First-principles data

When Ba2Au3Pb4As (P-4m2) (on the lattice of Ba2Au3Sn4As) is calculated with vdW-DF-cx, the density of states within about 0.2 eV of the Fermi level is 0.398 states/eV per atom.
When Mo3NbSSe7 (P3m1, no. 156) (+1.6% equibiaxial strain in (0001)) is calculated with rVV10, the volume is 21.9 Å³/atom.
When Ni4CoPtFe2 (P4/mmm, no. 123) is calculated with LDA, the formation energy is -0.07 eV/atom.
When Ga4Cu2VZr (P4mm, no. 99) is calculated with GGA-PBEsol, the elastic constant C33 is 179.4 GPa, the elastic constant C44 is 75.86 GPa, the Poisson's ratio (Hill average) is 0.261, the longitudinal speed of sound in a polycrystal is 5.340 km/s, the transverse speed of sound in a polycrystal is 3.037 km/s and the elastic Debye temperature is 408.6 K.
We ran EAM (force field) on PdNiCo2 (P21/m, no. 11) (remark: without LO-TO splitting) and found that its highest zone-center phonon frequency is 290 cm-1.
When V2Zr2B3 (C2/m, no. 12) (ε_biax = +2% in the (010) plane, all other strains zero) is calculated with r²SCAN, the density of states within about 0.2 eV of the Fermi level is 0.617 states/eV per atom, the energy relative to the unstrained cell is 10.67 meV/atom and the mean in-plane stress, positive in tension is 6.025 GPa.
When BiPd6As (R-3m, no. 166) (uniaxially strained by +1.5% along [0001], zero transverse strain) is calculated with r²SCAN, the density of states within about 0.2 eV of the Fermi level is 0.614 states/eV per atom, the energy relative to the unstrained cell is 2.398 meV/atom and the uniaxial stress, positive in tension is 3.083 GPa.
We ran GGA-PBEsol on PbZnTe2 (R-3m) (at 1 GPa) and found that its theoretical band gap is 0.00 eV.
When Zn3HgS3Te (R3m, no. 160) (ε_biax = +1.6% in the (0001) plane, all other strains zero) is calculated with PET-MAD-S 1.6 (machine-learned potential), the energy relative to the unstrained cell is 4.601 meV/atom and the mean in-plane stress, positive in tension is 1.941 GPa.
We ran GGA-PBEsol on ZnLuAlS4 (I-4) and found that its formation energy is -1.22 eV/atom.
When Zn3Al3Si2TaO14 (P321, no. 150) is calculated with r²SCAN, the theoretical smallest direct gap is 4.243 eV.
When CoMn2Si3 (Cmmm, no. 65) (uniaxially strained by +4.5% along [100], zero transverse strain) is calculated with r²SCAN, the density of states within about 0.4 eV of the Fermi level is 0.414 states/eV per atom, the largest spin moment on one atom is 2.332 μB and the uniaxial stress, positive in tension is 11.90 GPa.